DFT results

crystal & space group & theory & formation energy [eV/atom] \\
\hline
Pt3CTe & P-3 & r²SCAN+rVV10 & 0.0 \\
Mg$_2$KSbTe & Pnma & HSE06+D3 & -0.8 \\
GeTeSe & P$\bar{1}$ & r²SCAN+rVV10 & -0.2 \\
Sm$_2$Ba$_3$O$_6$ & R$\bar{3}$c & r²SCANh & -3.2 \\
NbNi$_2$Si & Pnma & r²SCAN & -0.5 \\
CdAuPtY & F$\bar{4}$3m & r²SCAN+rVV10 & -0.8 \\
BiCuNi2O6 & C2/m & r²SCAN+U+rVV10 & -0.9 \\
BiCu$_8$ & Pmma & r²SCAN & 0.0 \\